Within DFT (LDA), Y2InCu3O6 (C2/m) (remark: doubtful: it includes the strain energy of another functional's geometry) is found to have a formation energy per atom of -2.14 eV per atom.

Within DFT-PBEsol, monoclinic Au₂CdSiSe₃Te (Cm) is found to have a formation energy per atom of -0.16 eV per atom.

Within rev-vdW-DF2, monoclinic Ga₄AlBN₂As₄ (Cm) (remark: doubtful: it includes the strain energy of another functional's geometry) is found to have a ΔE_mix vs. P3m1 Ga₂AlNAs₂ and P3m1 Ga₂BNAs₂ of 17.36 meV/atom.

cubic Ba₂PSbO₆ (Fm3̄m) was studied in DFT-r2SCAN, where its reciprocal of the direction-averaged inverse hole effective mass equals 0.890 m0, its VRH shear modulus G equals 76.82 GPa, its Young's modulus E in the Hill approximation equals 197.9 GPa, its polycrystalline Poisson's ratio ν (Hill average) equals 0.288 and its speed of sound (longitudinal, polycrystalline) equals 6.249 km/s.